Relaxed structures from a DFT study of interstitial O near the interface of SiO2 on Si0.75Ge0.25(110) strained to Si

They can include metastable forms and reference structures, such as a clean host or a free molecule. Learned potentials proposed many of the starting structures, and made any amorphous part.

A periodic cell (Ge48H12O147Si256, charge -2), relaxed in HSE06:
463
Lattice="10.8886 11.5491 0 -10.8886 11.5491 0 -0.1192 0.8476 31.2664" pbc="T T T"
Si 1.506 4.104 0.56
Si -2.928 6.086 0.636
Si -9.389 11.875 0.65
Si 1.498 11.875 0.644
Si 1.511 15.648 0.557
Si 2.863 6.041 0.697
Si 1.468 7.905 0.655
Si -8.158 9.887 0.732
Si 2.728 9.886 0.727
Si -2.957 13.72 0.671
Si 7.934 13.719 0.657
Si -2.923 17.637 0.661
Si 2.857 17.595 0.686
Si 1.464 19.459 0.667
Si -4.187 8.041 0.843
Si -2.832 9.947 0.806
Si 8.069 9.946 0.819
Si -7.994 13.762 0.801
Si 2.903 13.757 0.791
Si 6.709 8.044 0.862
Si -4.269 11.779 0.869
Si 6.628 11.776 0.869
Si -4.204 15.693 0.864
Si 6.683 15.691 0.851
Si 0 0.308 2.52
Si -1.394 2.208 2.473
Si 0.012 4.129 2.462
Si -1.4 6.03 2.467
Si 0 11.855 2.518
Si -1.39 13.757 2.477
Si 0.02 15.675 2.464
Si -1.391 17.577 2.48
Ge 0.012 7.956 2.57
Si -1.355 9.93 2.615
Ge 0.014 19.507 2.582
Si -1.352 21.48 2.63
Si 4.025 6.053 2.728
Si -6.899 9.908 2.714
Si 3.986 9.91 2.712
Si 4.027 17.599 2.716
Ge -5.495 7.998 2.801
Ge 5.391 8.002 2.809
Si -5.546 11.802 2.798
Si 5.346 11.799 2.797
Si -6.841 13.736 2.806
Si 4.05 13.732 2.801
Ge -5.487 15.68 2.833
Ge 5.404 15.678 2.825
Si 1.279 4.166 4.492
Si -2.686 6.047 4.496
Si -9.654 11.822 4.549
Si -2.728 13.747 4.475
Si 8.16 13.745 4.474
Si 1.286 15.713 4.492
Si -2.684 17.597 4.502
Si 2.663 6.051 4.611
Si 1.295 7.947 4.613
Ge -2.703 9.908 4.602
Ge 8.186 9.909 4.611
Si -4.102 11.843 4.622
Si 1.233 11.821 4.55
Si 6.785 11.841 4.626
Si 2.669 17.598 4.606
Si 1.301 19.494 4.618
Si -4.062 7.947 4.675
Si 6.827 7.948 4.678
Ge -8.245 9.905 4.65
Ge 2.642 9.905 4.651
Ge 2.611 13.75 4.653
Ge -8.282 13.754 4.655
Si -4.027 15.684 4.673
Si 6.86 15.683 4.669
Si -0.036 0.243 6.513
Ge -1.424 2.166 6.485
Ge -0.023 4.151 6.497
Si 4.079 6.045 6.505
Si -1.393 6.091 6.464
Si -0.038 11.793 6.516
Ge -1.422 13.718 6.484
Ge -0.017 15.7 6.497
Si -1.388 17.639 6.466
Si 4.084 17.592 6.503
Si -5.453 7.972 6.571
Si -0.028 7.981 6.55
Si 5.434 7.972 6.567
Si -6.8 9.9 6.568
Si -1.377 9.89 6.58
Si 4.084 9.899 6.572
Si -5.427 11.809 6.562
Si 5.462 11.805 6.568
Ge -6.81 13.76 6.594
Ge 4.079 13.755 6.596
Si -5.418 15.698 6.56
Si 5.472 15.694 6.559
Si -0.023 19.529 6.552
Si -1.373 21.438 6.585
Ge -2.765 6.061 8.421
Ge -2.762 17.614 8.419
Si 1.335 4.107 8.48
Ge 2.716 6.053 8.473
Si -4.139 8.007 8.522
Si 1.337 8 8.473
Si 6.748 8.008 8.511
Si -8.145 9.873 8.5
Si -2.743 9.899 8.494
Si 2.741 9.874 8.507
Si 8.15 9.896 8.497
Ge -9.538 11.817 8.469
Si -4.095 11.816 8.488
Ge 1.346 11.815 8.477
Si 6.793 11.81 8.495
Si -2.763 13.74 8.468
Si 8.125 13.734 8.472
Si -8.184 13.772 8.531
Si 2.706 13.766 8.537
Si 6.776 15.647 8.492
Si -4.112 15.654 8.492
Si 1.341 15.653 8.48
Ge 2.722 17.599 8.472
Si 1.343 19.547 8.473
Si -1.4 2.182 10.394
Si -0.013 4.079 10.406
Ge -1.341 6.06 10.394
Si 4.075 6.091 10.427
Si 0.019 8.022 10.426
Si -1.375 9.9 10.407
Ge -5.482 11.815 10.44
Si -0.034 11.818 10.444
Si -1.396 13.735 10.387
Si -0.004 15.63 10.404
Ge -1.335 17.61 10.389
Si 4.088 17.628 10.425
Si 0.026 19.57 10.424
Si -1.372 21.449 10.41
Si -0.031 23.366 10.43
Si -5.454 7.983 10.474
Si 5.434 7.988 10.457
Si -6.847 9.858 10.464
Si 4.034 9.859 10.476
Ge 5.416 11.805 10.456
Si 4.016 13.737 10.468
Si -6.872 13.755 10.459
Ge -5.471 15.68 10.452
Ge 5.42 15.662 10.456
Si 1.316 4.098 12.345
Ge 2.671 6.063 12.348
Si -9.532 11.807 12.34
Si -2.758 13.749 12.305
Si 8.142 13.733 12.328
Si 1.336 15.632 12.338
Ge 2.688 17.602 12.344
Ge -2.757 6.041 12.376
Si -4.138 7.987 12.427
Si 1.308 8.022 12.398
Si 6.751 7.999 12.398
Si -8.176 9.897 12.405
Ge -2.723 9.899 12.381
Si 2.713 9.897 12.431
Ge 8.181 9.899 12.391
Si -4.107 11.837 12.393
Si 1.345 11.798 12.365
Si 6.782 11.828 12.422
Si -8.206 13.739 12.38
Si 2.691 13.72 12.398
Si 6.783 15.628 12.408
Si -4.101 15.652 12.399
Ge -2.742 17.608 12.371
Si 1.325 19.56 12.391
Ge -1.369 13.775 14.23
Ge -1.36 2.21 14.267
Si 0.023 4.152 14.301
Si -1.358 6.052 14.293
Ge 4.099 6.08 14.317
Si -0.034 7.966 14.338
Si 5.444 8.029 14.343
Si -5.472 11.826 14.306
Si 5.43 11.817 14.349
Si -6.819 13.731 14.278
Si 4.05 13.698 14.317
Si -5.464 15.636 14.307
Si 5.425 15.594 14.32
Si 0.042 15.688 14.284
Si -1.318 17.594 14.276
Ge 4.109 17.596 14.325
Si -0.005 19.522 14.33
Ge 0.035 23.326 14.325
Si -5.463 8.023 14.378
Si -6.848 9.914 14.371
Si -1.395 9.862 14.367
Si 4.037 9.915 14.403
Ge 0.01 11.795 14.357
Si -1.373 21.405 14.376
Si 1.511 4.146 16.137
Si 1.5 15.614 16.141
Ge -2.798 17.588 16.126
Ge -2.823 6.033 16.173
Si -2.829 9.895 16.231
Si 8.084 9.862 16.229
Si -4.134 11.821 16.232
Si -8.086 13.742 16.235
Ge -2.711 13.752 16.236
Si -4.157 15.644 16.241
Si 2.81 6.069 16.309
Ge 1.316 7.963 16.326
Si 6.697 7.969 16.313
Si 6.749 11.767 16.29
Si -9.494 11.867 16.294
Si 1.354 11.889 16.34
Si 2.853 13.706 16.326
Ge 8.182 13.704 16.277
Si 6.734 15.613 16.255
Si 2.741 17.571 16.263
Ge 1.32 19.513 16.346
Si -4.204 8.001 16.373
Si -8.169 9.923 16.353
Si 2.656 9.948 16.36
Si 0.221 4.221 18.038
Si -1.365 5.941 18.018
Si 0.191 15.757 18.029
Si -1.369 17.498 17.996
Si -1.182 2.335 18.148
Si -1.492 9.979 18.131
Si -1.244 13.907 18.134
Si -1.469 21.546 18.147
Si 4.178 6.166 18.242
Si -0.23 7.987 18.202
Si -5.442 11.805 18.188
Si -0.09 11.85 18.241
Si 4.28 13.502 18.221
Si -6.742 13.763 18.177
Si 5.428 15.547 18.213
Si -5.455 15.723 18.211
Si 4.07 17.469 18.189
Si -0.233 19.535 18.218
Si 0 23.365 18.198
Si -5.618 7.916 18.347
Si 5.645 11.272 18.339
Si 5.471 8.232 18.434
Si -6.877 9.968 18.357
O 6.406 9.679 18.485
Si 3.754 9.922 18.455
O -2.266 5.494 19.328
H -7.684 13.728 19.335
H 3.261 13.691 19.315
O -2.28 17.066 19.306
O -2.18 2.757 19.39
O -2.246 14.325 19.374
O 1.072 4.414 19.452
O -2.372 10.11 19.529
O -4.463 11.732 19.516
O 6.421 15.625 19.545
O 1.015 15.898 19.467
O 3.132 17.474 19.544
O 3.16 6.039 19.551
O 8.761 10.282 19.631
O -9.997 11.593 19.569
O -4.492 15.658 19.564
O -7.745 10.271 19.742
O 0.63 11.674 19.717
O 6.476 11.822 19.677
O -4.799 7.679 19.784
O 2.784 10.224 19.762
Si -2.901 4.114 19.899
O 6.048 7.577 19.89
Si -2.921 15.704 19.899
Si 1.953 5.409 20.387
Si -3.468 10.863 20.433
Si 1.915 16.871 20.398
Si 0.185 7.912 20.496
Si -9.112 10.654 20.54
Si 7.51 10.858 20.477
Si 0.295 19.471 20.489
Si 1.511 10.674 20.634
O 1.055 6.622 20.975
O 1.054 18.111 20.974
O 1.084 20.809 20.961
H -1.168 7.762 21.065
O 0.742 9.322 21.093
H -1.014 19.487 21.168
Si -4.776 8.196 21.304
O -4.233 9.718 21.285
O 6.827 9.655 21.331
Si 6.154 8.19 21.358
O -2.625 4.144 21.47
O -2.811 11.89 21.497
O -2.608 15.73 21.464
O 8.149 11.866 21.594
O 2.498 4.566 21.651
O 2.472 16.041 21.66
O -8.943 11.467 21.923
O -6.251 8.23 21.989
O 4.682 8.334 22.049
O 1.794 11.444 22.023
O -3.904 7.228 22.289
O -3.928 18.749 22.388
O -5.958 15.516 22.549
O 3.04 13.626 22.575
O -7.854 13.68 22.55
O 4.925 15.483 22.555
Si 3.33 15.21 22.712
Si -7.559 15.261 22.703
Si -2.186 4.596 22.926
Si -2.185 16.171 22.93
O -1.717 6.153 23.024
Si -3.2 12.381 22.983
Si 7.703 12.364 23.044
O 6.608 13.545 23.024
O -4.285 13.565 22.988
Si -8.837 12.537 23.124
O -1.705 17.72 23.059
Si 2.025 12.534 23.184
O -0.959 3.703 23.452
Si -2.794 7.274 23.483
O -0.967 15.269 23.462
Si -2.794 18.824 23.542
O 0.672 1.672 23.628
Si -6.439 8.35 23.588
Si 4.487 8.386 23.643
Si 6.069 14.948 23.582
Si -4.823 14.965 23.571
O -2.47 8.869 23.653
O 0.677 13.264 23.695
O -2.451 20.408 23.731
O -3.553 4.385 23.791
O -3.884 11.163 23.763
O 7 11.159 23.831
O -1.874 12.812 23.774
O -3.549 15.935 23.793
O 8.996 12.823 23.88
O -7.67 9.305 23.959
O 3.257 9.342 24.019
Si -0.696 2.29 24.195
O 2.928 4.069 24.243
O 4.113 6.909 24.22
O -5.066 8.922 24.244
H 0.422 9.628 24.189
Si -0.723 13.852 24.193
O 2.926 15.588 24.248
O 4.098 18.435 24.203
O 5.849 8.918 24.348
Si -3.662 9.716 24.394
O -8.212 11.798 24.433
Si 7.251 9.719 24.462
O 2.64 11.794 24.49
H 0.425 20.754 24.645
O 0.807 21.607 24.847
Si -8.487 10.287 24.949
O -3.075 6.861 25.046
O 0.84 9.882 25.013
Si 2.409 10.279 25.018
O -5.561 14.816 25.016
O 5.332 14.823 25.032
O -3.069 18.388 25.098
Si -7.001 15.36 25.527
Si 3.887 15.352 25.534
Si 3.593 6.708 25.74
Si 3.6 18.257 25.734
O -0.733 2.572 25.802
O 1.991 6.938 25.843
O -0.818 14.086 25.801
O -3.291 9.944 25.949
O 1.999 18.515 25.858
O 7.633 9.961 26.016
O -0.621 7.137 26.142
O -0.599 18.697 26.151
O -1.864 4.883 26.341
O 4.01 5.241 26.28
Si -2.1 6.48 26.285
O 3.993 16.79 26.281
Si -2.079 18.03 26.321
O -1.832 16.437 26.379
O -7.988 10.05 26.48
O 2.908 10.084 26.55
H -4.233 12.268 26.473
H 6.619 12.262 26.519
O -7.637 14.256 26.505
O 3.256 14.251 26.518
O -6.526 7.846 26.576
O 4.328 7.842 26.613
Si 0.795 7.069 26.914
Si 0.808 18.6 26.943
Si -1.42 3.461 26.962
Si -4.109 10.902 26.98
Si 6.779 10.902 27.03
Si -1.435 14.996 26.982
O -5.555 10.261 27.203
Si -6.807 9.279 27.271
Si 4.078 9.272 27.317
O 5.352 10.223 27.257
O -2.78 7.044 27.636
O -2.756 14.359 27.675
O 8.153 14.352 27.654
O -2.736 18.604 27.677
O -9.497 12.884 27.818
O 1.393 12.871 27.819
O 0.884 5.822 27.922
O 1.009 8.345 27.869
Si -8.229 13.871 27.941
Si 2.665 13.851 27.949
O 0.893 17.335 27.919
O 1.011 19.877 27.896
O -0.404 3.64 28.212
O -0.393 15.15 28.212
O -3.381 10.908 28.421
O 7.504 10.935 28.474
O -1 12.046 28.573
O 9.894 12.056 28.588
O 2.183 3.673 28.698
O -1.193 9.449 28.738
O 2.189 15.198 28.715
O -1.19 21.011 28.737
Si 0.805 4.508 28.824
O -7.029 8.889 28.832
O -7.129 13.089 28.837
O 3.765 13.067 28.842
Si 0.807 16.026 28.831
O -3.498 4.959 28.946
O 3.849 8.879 28.876
Si -3.472 6.557 29.001
Si -10.321 12.143 28.985
Si 0.56 12.137 28.984
Si -3.424 14.927 29.035
Si 7.474 14.913 29.013
O -3.485 16.522 28.968
Si -3.454 18.118 29.029
O -4.982 7.137 29.094
Si 0.373 9.2 29.058
O 1.127 10.63 29.149
Si -1.944 10.835 29.099
Si 8.953 10.846 29.121
O -4.949 14.432 29.123
O 5.952 14.403 29.106
O -4.964 18.699 29.108
Si 0.373 20.757 29.069
O 1.136 22.183 29.138
Si -6.132 7.995 29.847
Si 4.767 7.989 29.873
Si -6.09 13.65 29.936
Si 4.811 13.633 29.932
O -2.585 6.996 30.297
O -2.573 14.481 30.349
O 8.321 14.479 30.336
O -2.571 18.553 30.327
O 0.57 4.875 30.382
O -10.196 12.887 30.417
O 0.679 12.886 30.415
O 0.565 16.411 30.383
O 0.509 8.52 30.516
O 0.499 20.086 30.53
O 3.793 6.979 30.682
O -2.056 10.93 30.7
O 8.866 10.924 30.726
O 3.767 18.548 30.655
O -5.382 12.487 30.803
O 5.515 12.474 30.805
O -5.38 9.001 30.861
O 5.516 9.002 30.881
H -7.332 10.756 30.86
H 3.56 10.76 30.86
O -6.909 14.622 30.932
O 3.994 14.611 30.926
H -5.293 16.579 31.012
H 5.587 16.577 31.004
